DFT results

Calculations on an O atom (bonded to 3 Hf at 2.04 to 2.36 Å; 4.7 Å from the defect's centre; 3.3 Å into the amorphous HfO2 from the interface) at an O vacancy (charge 0; 4.1 Å into the amorphous HfO2 from the interface) in a stack of non-crystalline HfO2 layer over a non-crystalline Al2O3 underlayer with HSE06 ΔSCF (remark: atoms' shifts narrowly missed their lab check; one small model of the interface) yield a core-level shift (CLS) of O 1s from its mean binding energy inside the pristine (defect-free) amorphous HfO2 of -0.38 eV.

Calculations on substitutional CO at the Se site in a freestanding InSe monolayer with r2SCAN+rVV10 + SOC (remark: the same atoms are lower as another defect; such values missed their lab check) yield a charge-state transition level (0/+) referenced to the VBM of 0.62 eV, a charge-state transition level (0/+) under the CBM of 1.42 eV, a vacuum-aligned ε(+1/0) of -5.62 eV, a charge-state transition level (-/0) referenced to the VBM of 1.88 eV, a charge-state transition level (-/0) under the CBM of 0.16 eV and a vacuum-aligned ε(0/-1) of -4.36 eV.

Calculations on H at the coincidence interface of Ru(0001) with bcc Ta(110) (one solute per 0.76 nm² of interface, lattice-matched at 6:5 surface cells with a 19.5° twist, mismatch strain of 0.2% and -1.8% taken up by Ta) with RPBE (remark: the same calculation in r2SCAN missed its lab check; an idealized interface, with no sites tried inside the Ta; the conductor would break within itself first) yield a Rice-Wang ΔW_sep per solute, solute retained on the cleaved Ta surface (< 0 embrittling) of -0.72 eV.

Calculations on ZrO2, polar orthorhombic Pca21 structure, O sublattice 4.69% vacant with no charge compensation (Zr32O61 supercell, zero stress) with r2SCAN+rVV10 yield a mean Born dynamical charge of Zr of 5.25 e and a mean Born dynamical charge of O of -2.75 e.

Calculations on interstitial As (As_i) in β-silicon nitride (#176) (dopant-favourable growth limit, μ_As − μ_As(elemental) = 0 eV) with r2SCAN with HSE06 band edges (remark: a lower state may be missing; not checked against measurements) yield an E_form (EF at midgap) of 6.31 eV.

With rev-vdW-DF2//r2SCAN+rVV10, we obtain for the etch reaction GaF3(s) + NH3(g) → GaF3(NH3)(g) of bulk GaF3 (R-3c) (remark: only r2SCAN+rVV10 has a lab check's verdict) a net reaction energy per atom removed of 0.67 eV.

With DD-PBE0, we obtain for Cl on O's site in amorphous Ga-Zn oxide (Ga:Zn = 1:5) (mean over sites, Fermi level at the conduction band minimum, against ½Cl2 and ½O2) (remark: a learned potential made the glass; not checked against measurements) an E_f (q = +1) of 2.46 eV.

With LAK on r2SCAN geometries, we obtain for an O atom (bonded to 2 In and 1 Ga; 2.93 Å from the defect) at interstitial H (charge +1; as a hydroxyl; nearest metals Ga at 2.5 Å, In at 2.7 Å, Ga at 2.9 Å, Ga at 3.2 Å and In at 3.2 Å) in non-crystalline In-Ga oxide of metal composition In:Ga = 3:1 (remark: such values missed their lab check; a learned potential made the glass) a ¹⁷O C_Q of 4.82 MHz.

Calculations on a Ga atom (bonded to 4 O at 1.81 to 1.91 Å) in amorphous Ga-Zn oxide (Ga:Zn = 1:1) (defect-free, quenched sample 1) with HSE06 on r2SCAN geometries (remark: such values missed their lab check; a learned potential made the glass) yield a ⁷¹Ga quadrupolar coupling constant C_Q of 20.8 MHz.

Calculations on the TaN(10-11) surface reaction CH3CH(CH3)CH3* → CH3C(CH3)CH3* + H* (ε phase, N-terminated slab) with harmonic transition-state theory on r2SCAN+rVV10//rev-vdW-DF2 (remark: the same calculation in rev-vdW-DF2 missed its lab check on barriers) yield a log10 k_fwd (s⁻¹) at 200 °C of 8.2, a log10 k_fwd (s⁻¹) at 300 °C of 8.9, a log10 k_fwd (s⁻¹) at 400 °C of 9.4, a log10 of the reverse rate constant in s⁻¹ at 300 °C, per site at unit coverages of 3.2 and a log10 of the reactive uptake coefficient per gas-surface collision at T = 300 °C of -0.4.

Calculations on bond scission in Si3H8* yielding SiH3SiHSiH3* + H* on hexagonal MoSi2(10-11) terminated by Si atoms with RPBE//rev-vdW-DF2 (remark: the saddle is mainly another motion than the bond's breaking; the reactant is unbound in this method, so this means little) yield a forward barrier Ea,fwd, referenced to the adsorbed reactant of 0.37 eV.

With CCSD(T)//ωB97X-D3(BJ), we obtain for the gas-phase DEA reaction BeI2 + e⁻ → BeI + I⁻ (remark: not checked against measurements) a thermochemical threshold Eth(0 K) of 1.03 eV.

With r2SCAN with half a core hole, we obtain for an O atom (neighbours In at 2.07 Å (which has 5 O), In at 2.07 Å (5 O), In at 2.12 Å (5 O); 2.74 Å from the defect) at an O vacancy (charge +2; the missing O was bonded to 1 In, 1 Ga and 1 Zn; nearest metals Zn at 2.4 Å, Ga at 2.7 Å, In at 2.8 Å, Zn at 3.2 Å and Zn at 3.3 Å) in amorphous InGaZnO_x (In/Ga/Zn molar ratio 5/1/6) (broadening width 1 eV, energies corrected to reproduce the experimental peak in ZnO) (remark: such values missed their lab check; a learned potential made the glass) an O K-edge absorption onset at a cross section of 0.25 Mb of 531.02 eV, an E_centroid (O K-edge XAS, 528–548 eV) of 538.31 eV, an O K-edge XAS peak position (1st of 3 peaks) of 533.2 eV, an O K-edge NEXAFS peak energy (2nd peak out of 3) of 538.0 eV and a position of the 3rd of 3 oxygen K-edge X-ray absorption peaks of 542.4 eV.

Calculations on HfCl4 adsorbed on a full inhibitor layer of butylphosphonic acid (bound by BuPO3H2 → PC4H10O3* + ½ H2; 5.7 per nm²), less one molecule per cell, on clean Ru(0001) (1.57 nm² surface unit cell) with transition-state theory on optB88-vdW//r2SCAN+rVV10 (remark: not checked against measurements; the reference layer relaxed to a lower form; with estimated vibrations) yield a 150 °C rate constant for desorption as the intact molecule, as log10(k/s⁻¹) of 12.1 and a 250 °C rate constant for desorption as the intact molecule, as log10(k/s⁻¹) of 13.0.

Calculations on interstitial H next to interstitial H in cubic Y2O3 (Ia-3) (charge 0, atom: Y with 6 O at 2.18 to 2.64 Å, 3.6 Å from the defect) with HSE06 ΔSCF on r2SCAN geometries (remark: such values missed their lab check, which had only other elements) yield an yttrium 3d core-electron binding energy minus its value at the same site in the defect-free lattice of 0.40 eV and a ΔEB(Y 3d) relative to the perfect-crystal Y site average of 0.37 eV.

Calculations on the SiON wet-etch step in which HF cleaves the Si-N bond of the model cluster Si(OSiH3)2(NH2)-NHSiH3 in water (3 additional explicit H₂O, etchant at 1 mol L⁻¹, associative reaction path) with PBE0-D3(BJ)/SMD//B3LYP-D4 (remark: this method missed its lab check) yield a Gibbs free energy of the third intermediate (adduct) relative to the separated reactants at 25 °C of -33.5 kJ mol⁻¹, a ΔG_TS4 relative to the sum of the isolated reactants (Si-N scission, T = 25 °C) of -16.3 kJ mol⁻¹ and a G(product complex) − G(separated reactants) at 25 °C of -60.3 kJ mol⁻¹.

Calculations on Cd incorporated on the W sublattice (Cd_W) in 2H-tungsten diselenide with DD-RSH-CAM yield a nearest-neighbour distance dNN of Cd (neighbour: Se), charge +1 of 2.68 Å, a Cd off-site displacement, q = +1 of 0.16 Å, a nearest-neighbour distance dNN of Cd (neighbour: Se), charge 0 of 2.68 Å, a Cd off-site displacement, q = 0 of 0.17 Å, a nearest-neighbour distance dNN of Cd (neighbour: Se), charge -1 of 2.67 Å and a Cd off-site displacement, q = -1 of 0.11 Å.

Calculations on the reaction Mo(NMe2)4 → Mo(NMe2)3* + NMe2* (Mo(NMe2)4 = tetrakis(dimethylamido)molybdenum) at a full inhibitor layer of butanethiol (bound by BuSH → C4H9S* + ½ H2; 5.9 per nm²), less one molecule per cell, on clean Mo(110) (surface cell area 1.54 nm², p = 10 Pa) with transition-state theory on rev-vdW-DF2//r2SCAN+rVV10 (remark: not checked against measurements; from a constrained structure, not a true saddle; its electronic state is in doubt; with estimated vibrations) yield a log10 of the surface reaction rate constant relative to the adsorbed state, k in s⁻¹, T = 250 °C of -51.2.

Calculations on La-doped Pca21 Hf0.5Zr0.5O2 (La_Hf + V_O pair at a head-to-tail 90° DW, wall plane (011)) (a twin that exchanges b and c, by the operation (a,c,b), cations ordered in planes that alternate along a, charge +1, defect at (0, 0, 0) and (0.25, -0.25, -0.25) of the non-polar parent's cell, 3-fold O site, one defect per 75 Å² of wall, wall moving with oxygen staying in its cation tetrahedron) with HSE06 on r2SCAN+rVV10 geometries (remark: not checked against measurements) yield an energy barrier for moving the defect-free domain wall over the same wall area of 0.041 eV.

With RPBE-D3//r2SCAN+rVV10, we obtain for HF adsorbed on amorphous Si2N2O with 1.7 NH2, 3.4 OH and 3.4 NH per nm² (coverage 0.85 per nm², intact) (remark: not checked against measurements; one small patch, and a learned potential made the glass; the surface is metastable, as it has a lower form) an adsorption energy E_ads (negative = exothermic) of -0.73 eV.

Calculations on an O atom (neighbours Ga at 1.88 Å (which has 4 O), Zn at 2.04 Å (3 O), In at 2.12 Å (5 O), Zn at 2.15 Å (5 O); 2.56 Å from the defect) at an O vacancy (charge 0; the missing O was bonded to 2 In and 2 Zn; nearest metals In at 1.8 Å, Zn at 2.0 Å, Zn at 2.1 Å, In at 2.4 Å and Zn at 3.2 Å) in amorphous InGaZnO_x (In/Ga/Zn molar ratio 3/1/1) with r2SCAN (remark: not checked against measurements; a learned potential made the glass; with the core hole its sign may differ) yield an O 1s XPS binding energy shift (initial-state approximation) referenced to the mean of all O sites in the defect-free film of 0.68 eV and an initial-state ΔBE(O 1s) vs. the same atom without the defect of 0.34 eV.

Calculations on the reaction BCl3(g) + H* → BCl2* + HCl(g) (exchange with a surface group; the two bonds swap partners) at a surface Ge atom next to Ge on (2×1) phase of H-covered Si(001) (surface cell area 2.36 nm²) with transition-state theory on rev-vdW-DF2//r2SCAN+rVV10 (remark: not checked against measurements) yield a log10(rate/s⁻¹) per free site from the gas at 1 Torr, 400 °C of -5.8, a log10(rate/s⁻¹) per free site from the gas at 1 Torr, 600 °C of -3.8, a log10(rate/s⁻¹) per free site from the gas at 1 Torr, 800 °C of -2.6, a log10(rate/s⁻¹) per free site from the gas at 1 Torr, 1000 °C of -1.7, a log10 k_ads→TS (k in s⁻¹) at 400 °C of 3.1 and a log10 k_ads→TS (k in s⁻¹) at 600 °C of 5.2.

With B2GP-PLYP-D3(BJ)//ωB97X-D3(BJ), we obtain for the gas-phase dissociation AlH3(py) → AlH2(py) + H (py: pyridine) (remark: not checked against measurements) a BDE at 0 K of 3.43 eV.

Calculations on the aqueous equilibrium [Hg(H2O)6]²⁺ + C3H3N2⁻ ⇌ [Hg(C3H4N2)(OH)(H2O)]⁺ + 4 H2O (ligand, in any protonation state: imidazole) with DLPNO-CCSD(T)/CBS//B3LYP-D4 plus ωB97M-V/SMD solvation with no outer waters (remark: the same calculation in ωB97M-V/SMD missed its lab check; the method's mean absolute error on like measurements is 9.5 log units) yield a log10 of the complex formation constant at 25 °C of 36.0.